Computed values

## 1st TS of Cd-S scission in CdS wet etching (etchant HCl, water solvent, cluster model Cd(OH)(H$_{2}$O)$_{2}$-SH), 3 further explicit waters, etchant at 1 mol/L, its parts already together, a path on which the metal first binds the new group; at this point: Cd-Cl forms
B3LYP-D4/C-PCM results
r(Cd–S_leaving): 2.488 Å
imaginary frequency (absolute value): 64 cm-1
Cd-Cl distance (forming bond): 3.025 Å
angle between the forming bond and the leaving-group bond: 178 deg